Simulation summary

With HSE06@PBE, we obtain for HfSnSi2O8 (I-4m2) a calculated widest gap near the Fermi level of 4.744 eV and a calculated gap between filled and empty levels of 4.744 eV.
With PBE0@PBE, we obtain for the point defect Sb_As in zinc blende AlAs (#216) (on 1 of 27 sublattice sites) a calculated widest gap near the Fermi level of 3.020 eV and a calculated gap between filled and empty levels of 3.020 eV. When undoped AlAs (F-43m) is measured, the band gap is 2.15 eV (300 K).
With r2SCAN, we obtain for the point defect Cd_In (next to 1 Al and 3 Te) in AlInSeTe (#156) (on 1 of 8 sublattice sites) (remark: doubtful: the moment doesn't fit the electron count, so bands are partly filled on this k-mesh) a calculated widest gap near the Fermi level of 0.599 eV and a calculated gap between filled and empty levels of 0.000 eV.
With r²SCAN+D4, we obtain for a neutral Sb vacancy (site 1 of 3) in BiSb3Se3Te3 (Cm) (30-atom cell) a calculated widest gap near the Fermi level of 0.318 eV and a calculated gap between filled and empty levels of 0.000 eV.
With PBE+D3(BJ), we obtain for Cl substituting for O (next to 2 Si) in GeSiN2O (Cm) (1 in 6) a calculated widest gap near the Fermi level of 3.357 eV and a calculated gap between filled and empty levels of 0.000 eV.
With PBEsol+D3, we obtain for the point defect Te_S× in Cd3Mg3S3Te2Se (#157) (36-atom supercell) a calculated widest gap near the Fermi level of 1.010 eV and a calculated gap between filled and empty levels of 1.010 eV.
Calculations on the point defect Se_i× in 2H-WSe2 (24-atom supercell) with HSE06@PBE yield a calculated widest gap near the Fermi level of 0.904 eV and a calculated gap between filled and empty levels of 0.904 eV. Measurements on undoped WSe2 (layer-type, P63/mmc) find a band gap of 1.2 eV.
With PBE, we obtain for 2H-MoS2 ((0001) biaxial strain, ε_∥ = +2.4%) a calculated widest gap near the Fermi level of 0.596 eV and a calculated gap between filled and empty levels of 0.596 eV.